Simulation summary

AgAlCd$_{2}$Te$_{4}$ [I-42m], Ge$_{Te}$; the study of a defect (r2SCAN+rVV10, against HSE06's band edges); defect's formation energy in mid-gap, under the growth that favours it: 2.27 eV
O$_{24}$Ti$_{7}$Zr$_{5}$ [Pc], Cu$_{i}$; the study of a defect (r2SCAN, against HSE06's band edges); defect's formation energy in mid-gap, under the growth that favours it: 1.24 eV; mid-gap cost of interstitial Cu from its element: 1.24 eV
AgNbRb$_{2}$S$_{4}$ [Fddd], Zr$_{Nb}$; the study of a defect (r2SCAN+rVV10, against HSE06's band edges, with one trapped carrier's self-interaction removed); defect's formation energy in mid-gap, under the growth that favours it: 0.66 eV
O$_{10}$Sr$_{4}$Ti$_{3}$ [I4/mmm], Na$_{Sr}$; the study of a defect (r2SCAN, against HSE06's band edges); defect's formation energy in mid-gap, under the growth that favours it: 0.28 eV
inverse spinel dizinc stannate [Imma], N$_{i}$; the study of a defect (r2SCAN, against HSE06's band edges); defect's formation energy in mid-gap, under the growth that favours it: 4.97 eV; interstitial's formation energy in mid-gap, from its element: 3.94 eV
alpha-beryllium monoxide, C$_{i}$; the study of a defect (r2SCAN, against HSE06's band edges); defect's formation energy in mid-gap, under the growth that favours it: 9.58 eV; interstitial's formation energy in mid-gap, from its element: 9.58 eV
O$_{3}$Sr [Aea2], Na$_{Sr}$; the study of a defect (r2SCAN, against HSE06's band edges, with one trapped carrier's self-interaction removed); defect's formation energy in mid-gap, under the growth that favours it: -0.81 eV
wurtzite cadmium(II) selenide [P6$_{3}$mc], Na$_{i}$; the study of a defect (r2SCAN, against HSE06's band edges); defect's formation energy in mid-gap, under the growth that favours it: -0.31 eV; interstitial's formation energy in mid-gap, from its element: -1.53 eV
Cs2In2Sb3 [P21/c], interstitial Cu; the study of a defect (r2SCAN+rVV10, against HSE06's band edges); defect's formation energy in mid-gap, under the growth that favours it: 0.97 eV; interstitial's formation energy in mid-gap, from its element: 0.97 eV
monoclinic gallia, Mn$_{Ga}$; the study of a defect (r2SCAN, against HSE06's band edges); defect's formation energy in mid-gap, under the growth that favours it: -0.37 eV
Cu2CdGeTe3Se [Cm], Zr on Cu's site; the study of a defect (r2SCAN+rVV10, against HSE06's band edges); defect's formation energy in mid-gap, under the growth that favours it: 3.36 eV
hafnium dioxide [Pca2$_{1}$], Ni$_{i}$; the study of a defect (r2SCAN, against HSE06's band edges); defect's formation energy in mid-gap, under the growth that favours it: 3.20 eV; mid-gap cost of interstitial Ni from its element: 3.20 eV